Simulation summary

When Sr₂CaInN (No. 123) is calculated with HSE12s, the bulk elastic modulus is 43 GPa.

We ran PBEsol on Na₂LiPO₄ (No. 121) and found that its bulk elastic modulus is 59 GPa.

We ran PBEsol on Mg₂Y₂Cu₂As₃P (No. 8) and found that its bulk elastic modulus is 79 GPa.

When antiperovskite Ba₃SnO is calculated with PBEsol, the bulk elastic modulus is 42 GPa.